Hf2ZnN (P63/mmc) by r²SCAN+rVV10 → Vzz(Zn) -11.58 10²¹ V/m², asymmetry parameter of the electric field gradient at the zinc site 0.00, frequency of the uppermost NQR line of zinc-67 10.25 MHz, quadrupole coupling constant of ⁶⁷Zn 34.17 MHz
K2Na2ZnSb2 (R-3m, rhombohedral), element: Zn by r²SCAN+rVV10 → Vzz(Zn) -14.41 10²¹ V/m², asymmetry parameter of the electric field gradient at the zinc site 0.00, quadrupole coupling constant of ⁶⁷Zn 42.51 MHz, frequency of the uppermost NQR line of zinc-67 12.75 MHz
ZnHfN2 (P3m1), element: Zn by PBE → Vzz(Zn) -6.07 10²¹ V/m², asymmetry parameter of the electric field gradient at the zinc site 0.00, quadrupole coupling constant of ⁶⁷Zn 17.90 MHz, frequency of the uppermost NQR line of zinc-67 5.37 MHz